4H-SiC(000-1) with a monolayer of H (one on each outermost C atom), etch step (*Si)3CH + HCl(g) → (*Si)3CCl + H2(g) (HCl replacing H), supercell cross-section 0.98 nm² by r2SCAN+rVV10 (remark: on the hexagonally stacked one of this polytype's two terraces; charges from the smooth valence density) => Bader charge of the reacting C atom at the transition state -1.92 e, Bader charge of the reacting Cl atom at the transition state -0.64 e